First-principles data

A 2D form of Sn2Ge2SSe3 (both in-plane lattice constants changed by +0.5%) was studied in rev-vdW-DF2 (remark: doubtful), where its valence band maximum below the vacuum level equals 4.33 eV. Within GGA-PBEsol, a 2D form of MoSeTe (remark: doubtful) is found to have a valence band maximum below the vacuum level of 5.55 eV. Within GGA-PBEsol, a sheet of GeSb2Te4 (+1.5% biaxial strain in its plane) (remark: doubtful) is found to have a valence band maximum below the vacuum level of 4.67 eV. A 2D form of ZnAl2Se4 (zinc aluminum selenide) was studied in HSE06@PBE, where its valence band maximum below the vacuum level equals 5.25 eV. A 2D form of ordered MoS1.5Se0.5 (both in-plane lattice constants changed by +0.5%) was studied in HSE06@PBE (remark: doubtful), where its valence band maximum below the vacuum level equals 6.12 eV. A sheet of MoS2 (+1.2% biaxial strain in its plane) was studied in GGA-PBE, where its valence band maximum below the vacuum level equals 5.86 eV. A sheet of InGaS2 (+1.5% uniaxial strain in its plane, at right angles to a shortest lattice vector) was studied in GGA-PBEsol (remark: doubtful), where its valence band maximum below the vacuum level equals 6.14 eV. Within WC, a 2D form of BiCdS2Cl is found to have a valence band maximum below the vacuum level of 5.83 eV. A 2D form of SnSSe (both in-plane lattice constants changed by +2.4%) was studied in SCAN (remark: doubtful), where its valence band maximum below the vacuum level equals 6.61 eV. Within GGA-PBE, a 2D form of GaN (gallium(III) nitride) is found to have a valence band maximum below the vacuum level of 5.28 eV. A sheet of Sb2SSeTe (+4.5% biaxial strain in its plane) was studied in PBE+D3(BJ) (remark: doubtful), where its valence band maximum below the vacuum level equals 5.15 eV. Within LDA, a 2D form of GeSSe (both in-plane lattice constants changed by +3%) (remark: doubtful) is found to have a valence band maximum below the vacuum level of 6.35 eV. Within GGA-PBEsol, a 2D form of ordered W0.5Mo0.5Se2 (uniaxial strain of +1.2% in the sheet plane, transverse to the shortest primitive vector) is found to have a valence band maximum below the vacuum level of 5.28 eV. Within HSE, a 2D form of SnSe (tin(II) selenide) is found to have a valence band maximum below the vacuum level of 4.35 eV. A 2D form of ZnO (zinc(II) oxide) was studied in LDA, where its valence band maximum below the vacuum level equals 4.48 eV. Within GGA-PBEsol, a sheet of GeBi2Se2Te2 (remark: doubtful) is found to have a valence band maximum below the vacuum level of 5.21 eV. A 2D form of Sn4N4Cl3Br (at the lattice parameters of Ti4N4Cl3Br) was studied in HSE (remark: doubtful), where its valence band maximum below the vacuum level equals 6.53 eV. Within PBE0@PBE, a sheet of AlSe (on the lattice of GaSe) is found to have a valence band maximum below the vacuum level of 6.61 eV. Within LDA, a 2D form of SnO (stannous oxide) is found to have a valence band maximum below the vacuum level of 5.77 eV. Within r²SCAN, a 2D form of TiZrHf2N4Br4 (both in-plane lattice constants changed by +1.5%) (remark: doubtful) is found to have a valence band maximum below the vacuum level of 6.78 eV. A 2D form of ordered W0.5Mo0.5S2 was studied in r²SCAN, where its valence band maximum below the vacuum level equals 5.99 eV. Within HSE, a sheet of GeBi2S2Te2 (+1.6% uniaxial strain in its plane, at right angles to a shortest lattice vector) (remark: doubtful) is found to have a valence band maximum below the vacuum level of 5.94 eV. A sheet of MoW3S2Se6 (-3% biaxial strain in its plane) was studied in GGA-PBE (remark: doubtful), where its valence band maximum below the vacuum level equals 5.00 eV. A 2D form of GeBrI (both in-plane lattice constants changed by +1.5%) was studied in HSE06@PBE (remark: doubtful), where its valence band maximum below the vacuum level equals 6.84 eV.